Calculated properties

PET-OMAD-S (machine-learned potential) predicts that Sc4SbP3 (Pm-3m) has a bulk modulus K of 94 GPa.
SevenNet-0 (machine-learned potential) predicts that RbO3I (R3m) has a bulk modulus K of 20 GPa.